First-principles data

[r2SCAN] t-Hf0.5Zr0.5O2 (space group P42/nmc) co-doped with 6.25% La and 6.25% Sc on cation sites plus 3.12% compensating V_O per O site, stress-free, one quasi-random Hf14Zr14La2Sc2O62 cell (remark: not checked against measurements; the tetragonal cell is distorted, and is tetragonal only on average): mean optical permittivity = 4.82
[r2SCAN ΔSCF on r2SCAN+rVV10 geometries] Si(100)-(2×1), with one OH and one H on each dimer, and every OH on the same side of the row, Hf atom (in C12H33HfN4; bonded to 4 N, and to O of the surface) of reacted Hf(NEtMe)4 (turned into C12H33HfN4 (with H from the slab, on O)), coverage 0.42 per nm² (remark: not checked against measurements; other products may be lower; less sure, as electrons probably drifted into a level that the hole pulls down; less sure for a transition metal in a compound): core-level Hf 4f7/2 binding-energy shift (relative to Hf bonded to 4 N in gaseous Hf(NEtMe)4) = -0.09 eV, final-state (screening) part of the Hf 4f7/2 shift (relative to Hf bonded to 4 N in gaseous Hf(NEtMe)4) = -1.01 eV
[r2SCAN] the asymmetric 55° grain boundary (-11 7 4 1)/(-3 4 -1 -6) in hcp Ru: excess volume per area = 0.30 Å, shortest Ru-Ru distance = 2.38 Å
[r2SCAN] low-density amorphous InGaZnO4 (4.75 g/cm³), In atom (bonded to 5 O; 3.64 Å from the defect) at an O vacancy holding one H (charge +1; as H on metal; the missing O was bonded to 3 In; nearest metals In at 1.9 Å, In at 2.1 Å, In at 2.1 Å, Zn at 3.2 Å and Zn at 3.4 Å) (remark: not checked against measurements; a learned potential made the glass; without the cell's charged background, about 0.2 eV higher per unit of positive charge; with the core hole its sign may differ): initial-state In 1s binding-energy shift (relative to its element's mean in the defect-free film) = 0.24 eV, initial-state In 1s binding-energy shift (relative to the same atom without the defect) = 0.32 eV
[PBEsol on rescaled r2SCAN geometries] hexagonal molybdenum phosphide in P-6m2, isolated 1.12 nm thick (10-10) slab, 8 atomic layers, unlike faces with the top one P-terminated, with 9.7 Cl atoms/nm² adsorbed in an ordered layer on the top face, 300 K, current along [0001] (remark: not checked against measurements; the adsorbed atoms are so close that they probably repel and overlap): ballistic conductance per width (Fermi level shifted by -0.2 eV) = 10.1 G₀/nm, ballistic conductance per width (Fermi level shifted by -0.1 eV) = 7.74 G₀/nm, ballistic conductance per width (Fermi level shifted by +0.1 eV) = 7.48 G₀/nm, ballistic conductance per width (Fermi level shifted by +0.2 eV) = 8.14 G₀/nm
[rev-vdW-DF2] CCHCHCCHCC adsorbed on Rh(211): net Bader charge on the adsorbate = -1.05 e, work function change on adsorption (one adsorbate per 1.07 nm²) = -0.52 eV, highest harmonic wavenumber of the adsorbate = 3008 cm-1
[ωB97M-V//ωB97X-D3(BJ)] gaseous IrMeF3, name: trifluoro(methyl)iridium (remark: a ground state's spin is unsure): Ir 5d share of the orbital emptied by vertical ionization = 40 %, C 2p share of the orbital emptied by vertical ionization = 25 %, F 2p share of the orbital emptied by vertical ionization = 25 %, root-mean-square radius of the orbital emptied by vertical ionization = 1.7 Å
[harmonic transition-state theory on RPBE//rev-vdW-DF2] formation of NH2* and H* from NH3* on the Ir(111) slab with EtCp preadsorbed at a surface density of 1.2 nm⁻², 1.61 nm² cell (remark: any barrier to entering the layer is left out): log10 of the reaction probability per collision from the gas (300 °C, if the layer doesn't block it) = -9.0
[r2SCAN] Si dangling bond back-bonded to two O atoms and one Si atom near the SiO2/Si0.75Ge0.25(110) interface (Si0.75Ge0.25 strained to Si), 1.4 Å into the amorphous SiO2 from interface 1, total charge 0, reaction: Si-H + HF → Si-F + H2 (remark: one path at one site in one model; the products have a lower arrangement; not checked against measurements): energy of the final state relative to the neutral passivated site alone and HF in the gas = -1.00 eV
[HSE06 on r2SCAN+rVV10 geometries] Pca2₁ HfO2 with 18.8% Sc on cation sites, compensated by vacancies on 4.69% of O sites, stress-free, one quasi-random Hf26Sc6O61 cell, lowest unconstrained path found for polarization reversal in 32 formula units (remark: the polar phase is strongly distorted; a more distorted form of the stress-free polar phase is lower): calculated band gap (at the transition state) = 5.5 eV
[r2SCAN + T-matrix and Boltzmann transport] 3C-silicon carbide in F-43m, substitutional germanium on the carbon site (Ge_{C}), neutral (remark: this method missed its lab check; may not be converged in the phonon mesh): lattice thermal conductivity at 300 K (1e17 defects/cm³) = 502 W/(m K), lattice thermal conductivity at 300 K (1e18 defects/cm³) = 481 W/(m K), lattice thermal conductivity at 300 K (1e19 defects/cm³) = 390 W/(m K), lattice thermal conductivity at 300 K (1e20 defects/cm³) = 222 W/(m K)
[B3LYP-D4/C-PCM] third transition state in the aqueous oxidation of the Ge-Si bond of Ge(SiH3)F2-SiH3 (a cluster model of SiGe) by peracetic acid, 3 further explicit waters, etchant at 1 mol/L, multistep oxidation; at this point: Ge-O forms, O-O breaks and H transfer: Ge-Si distance (bond to the leaving group) = 3.111 Å, magnitude of the imaginary frequency = 179 cm-1, Ge-O distance (forming bond) = 2.884 Å, angle between the forming bond and the bond to the leaving group = 33 degrees
[optB88-vdW//rev-vdW-DF2] the reaction Mo(EtCp)2* → Mo(EtCp)* + (EtCp)* on Mo(110) (remark: this method puts whole depositions too far uphill): reaction energy (each species adsorbed separately) = 0.08 eV
[r2SCAN-D4//ωB97X-D3(BJ)] the gas-phase ion-pair formation e⁻ + EtSH → CH2CH2SH⁺ (rearranged) + H⁻ + e⁻, parent molecule: ethanethiol (remark: not checked against measurements): thermochemical threshold energy at 0 K = 10.16 eV
[ωB97M-V//ωB97X-D3(BJ)] gaseous AlEt3, name: triethylaluminium (remark: not checked against measurements; the ion is at best metastable): adiabatic electron affinity = -0.08 eV, anion vertical detachment energy = 0.62 eV
[r2SCAN + spin-orbit coupling + Boltzmann transport with a constant mean free path] cubic ScCu4Sn in F-43m, r2SCAN structure (remark: not checked against measurements; the lattice has imaginary phonons at 295 K in one or more functionals): transverse orbital magnetoresistance Δρ/ρ (averaged over three axes, with field times mean free path at 100 T nm) = 1.4 %, transverse orbital magnetoresistance Δρ/ρ (averaged over three axes, with field times mean free path at 1000 T nm) = 32 %, longitudinal orbital magnetoresistance Δρ/ρ (averaged over three axes, with field times mean free path at 100 T nm) = 0.80 %, longitudinal orbital magnetoresistance Δρ/ρ (averaged over three axes, with field times mean free path at 1000 T nm) = 14 %
[TASK] oxygen vacancy with incorporated sulfur near the interface between amorphous HfO2 and the amorphous In2O3 beneath it, 1.0 Å into the amorphous HfO2 from interface 1 (remark: one site in one model; one charge is only metastable; the same calculation in HSE06 missed its lab check): transition level above valence band of amorphous In2O3 (+3/+2) = -0.23 eV, transition level above valence band of amorphous In2O3 (+2/+1) = 2.25 eV
[PBEsol at r2SCAN's lattice] beta-silicon nitride, carbon–carbon complex (C_{N}–C_{Si}), charge 0, Cs symmetry, local vibrational mode: the highest of 3, in a phonon gap (remark: its lab check passed, but had no case like this; may lie within the host's longitudinal optical band): harmonic wavenumber = 796 cm-1
[LAK] orthorhombic ScNiGe in Pnma, r2SCAN structure, axes b < a < c: product ρλ of resistivity and mean free path (constant mean free path, along a) = 20.0 ×10⁻¹⁶ Ω m², product ρλ of resistivity and mean free path (constant mean free path, along b) = 10.4 ×10⁻¹⁶ Ω m², product ρλ of resistivity and mean free path (constant mean free path, along c) = 31.8 ×10⁻¹⁶ Ω m², product ρλ of resistivity and mean free path (constant mean free path, from the conductivity's mean over directions) = 16.9 ×10⁻¹⁶ Ω m²
[rev-vdW-DF2//r2SCAN+rVV10] AlMe2Cl adsorbed on α-cristobalite SiO2(101) with 4.9 Cl per nm², coverage 0.61 per nm², intact (remark: not checked against measurements; counts from the monomer, though the vapour can be largely dimers; at best metastable, as a reacted form is lower in r2SCAN+rVV10): adsorption energy (negative if bound) = -0.40 eV
[B2GP-PLYP-D3(BJ)//ωB97X-D3(BJ)] dissociation of WO2F2 into WO2F and F in the gas phase (remark: not checked against measurements): bond dissociation energy at 0 K = 6.10 eV
[harmonic transition-state theory on optB88-vdW//rev-vdW-DF2] reaction CH* → C* + H* on Si-terminated HfSi(210) (axes b < c < a) (remark: the same calculation in rev-vdW-DF2 missed its lab check on barriers; the surface itself rearranges): log10 of the backward rate constant in s⁻¹ (300 °C, per site at unit coverages) = 6.8
[ωB97M(2)//PBE0-D3(BJ)] gas-phase reaction Ca(dmp)2 → Ca(dmp) + dmp, dmp: 3-dimethylaminopropyl (remark: not checked against measurements): bond dissociation enthalpy at 298 K = 275.9 kJ/mol
[HSE06 (relaxed in HSE06)] a-InGaZnO (In:Ga:Zn = 3:1:2) with one O atom replaced by F, at an O site originally bonded to Zn at 1.93 Å, Zn at 1.94 Å, In at 2.05 Å (remark: a learned potential made the glass; not checked against measurements; one site in one model): reaction energy of filling the O vacancy (negative if favourable) (from ½F2, charge 0 when empty and +1 when filled, Fermi level at the conduction band minimum) = -4.30 eV, reaction energy of filling the O vacancy (negative if favourable) (from ½F2, charge +2 when empty and +1 when filled, Fermi level at the conduction band minimum) = -4.57 eV